Computed values

crystal, space group, method, result
trigonal Rb2C6H, P-3m1, "r²SCAN+rVV10, for the best-conducting or the mean polarisation", lowest plasmon excitation energy (polarization-averaged or polarized along the best-conducting direction) 2.49 eV
monoclinic TcMg2LiN4, Pc, HSE06, calculated direct band gap 3.22 eV